DFT results

InAl3BAs5 [R3m], +2.25% shear strain between [11-20] and [1-100]
functional: MACE-MPA-0 (machine-learned potential)
energy relative to the unstrained cell: 1.111 meV/atom
shear stress: 0.694 GPa

Br5 Cl1 Hf1 Rb2 [I4mm, no. 107]
functional: B3LYP
calculated band gap: 4.7 eV

magnesium titanium trioxide [I4/m, no. 87]
functional: MS0
remark: doubtful: it includes the strain energy of another functional's geometry
formation energy: -3.0 eV per atom
experimental value: MgTiO3 (geikielite, R-3): formation enthalpy = -375.8 kcal/mol

Ir7 Ni1 [Fm-3m, no. 225], uniaxial [110] strain of +3%, laterally clamped
functional: PET-OMat-S (machine-learned potential)
energy relative to the unstrained cell: 20.15 meV/atom
uniaxial stress, positive in tension: 14.49 GPa

Hf1 Pd8 [I4/mmm, no. 139], ε_[001] = +3%, uniaxial
functional: HSE
calculated band gap: 0.0 eV

Rh2CoAl3 [P4/mmm]
functional: r²SCAN
magnetic moment: 0.1 μB per atom

Nb2SC MAX phase [P63/mmc, no. 194]
functional: r²SCAN
calculated band gap: 0.0 eV
experimental value: band gap = 0 eV (a metal, no gap)

Ni1 Pd2 Rh7 [C2, no. 5], (001) biaxial strain, ε∥ = +1.6%, ε⊥ = 0
functional: r²SCAN
magnetic moment: 0.4 μB per atom

Cd1 F1 O2 Sb1 [P21/m, no. 11], ε_[010] = -1%, uniaxial
functional: r²SCAN+D3(BJ)
electron effective mass: 1.09 electron masses

C2 Pb1 Se1 Ti4 [P-6m2, no. 187]
functional: r²SCAN
density: 7.178 g/cm³
mean distance to the nearest neighbour: 2.323 Å
lattice constant a: 3.240 Å
lattice constant c: 12.77 Å
mean distance from the Ti site to its 3 nearest neighbours: 2.161 Å

Cu1 Rh8 [I4/mmm, no. 139], 12 GPa
functional: LDA
calculated band gap: 0.0 eV

Al1 B1 N2 [Pmm2, no. 25], 2 GPa
functional: revTPSS
hole mass (harmonic mean over directions): 1.282 m_e

Ti2S3Te [P3m1]
functional: HSE12s
density of states within about 0.2 eV of the Fermi level: 0.238 states/eV per atom

Nb8 Pd1 [Fmmm, no. 69]
functional: GFN1-xTB (tight binding)
shear modulus (Hill average): 37.91 GPa
Young's modulus (Hill average): 100.9 GPa
Poisson's ratio (Hill average): 0.331
longitudinal speed of sound in a polycrystal: 4.205 km/s
transverse speed of sound in a polycrystal: 2.113 km/s
elastic Debye temperature: 266.9 K

B8 Cr1 W1 [Pmn21, no. 31], 4 GPa
functional: r²SCAN
volume: 8 Å³ per atom

Mn1 O3 Pb2 [P-3m1, no. 164]
functional: PBEsol+SOC
largest spin moment on one atom: 3.687 μB
largest orbital moment on one atom, in size: 0.010 μB

Ba1 Pb2 Zn1 [I4/mmm, no. 139]
functional: r²SCAN
density of states within about 0.2 eV of the Fermi level: 0.465 states/eV per atom

1T-chromium ditelluride
functional: r²SCAN+rVV10
density of states within about 0.2 eV of the Fermi level: 0.435 states/eV per atom
mean Fermi velocity: 6.200 10⁵ m/s
spin polarisation near the Fermi level: 28.82 %
largest spin moment on one atom: 3.105 μB

Ga1 Sc3 [Pm-3m, no. 221]
functional: GGA-PBEsol
bulk modulus: 69 GPa

Ag7 Ga2 [P-3m1, no. 164], ε_[0001] = +2%, uniaxial
functional: GGA-PBEsol
density of states within about 0.2 eV of the Fermi level: 0.263 states/eV per atom
uniaxial stress, positive in tension: 1.889 GPa

YCo2NiGa4 [R-3m]
functional: HSE
volume: 15 Å³ per atom

Ga1 In5 P3 Sb3 [P3m1, no. 156], ε_[0001] = +1.2%, uniaxial
functional: HSE
calculated band gap: 0.0 eV

Au1 Ga1 Te2 [I-42d, no. 122]
functional: HSE
calculated band gap: 0.2 eV

silicon(IV) fluoride [C2/c, no. 15]
functional: HSE06+D3
electron effective mass: 0.64 electron masses